Simulation summary

formula	symmetry	system	method	calculated bandgap [eV]	observed
AlInYN₃	P3m1, no. 156	ε_biax = -3% in the (0001) plane, all other strains zero	GW (G₀W₀@PBE)	2.17	-
Ga₃Er	Pm3̄m, no. 221	under 10 GPa pressure	AM05+U	0.00	-
zincblende FeN	-	ε_biax = +2.4% in the (001) plane, all other strains zero	r²SCAN	0.00	-
wurtzite MgTe	P6₃mc, no. 186	ε_biax = +2% in the (0001) plane, all other strains zero	PBE0@PBE	3.57	unstrained MgTe (β, wurtzite, P63mc): band gap 3.49 eV (direct)
In3AlO6	R3	-2.4% uniaxial strain along [0001]	GW (G₀W₀@PBE)	2.89	-
PbCsCl₂I	Pmmm, no. 47	-	HSE06@PBE	3.41	-
OsO3	Pm-3m	-	HSEsol	0.00	-
rutile MgF₂	P4₂/mnm, no. 136	biaxially strained by +0.5% in the (001) plane	PBE+D3(BJ)	6.95	unstrained MgF2 (P42/mnm): optical gap 11.8 eV (single crystal)